First-principles data

Crystal & Case & Functional & Remark & Mean areal barrier for coherent one-step wall motion, with oxygen staying within its cation tetrahedron [mJ/m²] \\
\hline
the 180° domain wall on (010) in polar orthorhombic (Pca21) Hf0.875Zr0.125O2 & with the tetragonal pattern reversed and the polar layers in register, which is locally Pbca, one random arrangement of 168 sites & r2SCAN+rVV10 & not checked against measurements & 637 \\